{"formula": "In5GaAs2Sb4", "sg": "Cm, monoclinic", "xc": "hybrid DFT (HSE06)", "volume [Å^3/atom]": 31.7}